{"formula": "ordered In0.5Al0.5N (100)", "sg": "Pna21, orthorhombic", "case": "5.8 Å thick film", "xc": "HSE06@PBE", "electron affinity χ [eV]": 3.94}
{"formula": "In6 S1 Te5", "case": "2D form", "xc": "GGA-PBE", "remark": "doubtful", "electron affinity χ [eV]": 4.07}
{"formula": "SnZnSe2", "sg": "R3m", "case": "sheet, 2 layers", "xc": "PBE+D3(BJ)", "remark": "doubtful", "electron affinity χ [eV]": 3.99}
{"formula": "Ge2 N3 Na1 (110)", "sg": "Cmc21, orthorhombic", "case": "15.1 Å thick film", "xc": "r²SCAN+rVV10", "electron affinity χ [eV]": 2.24}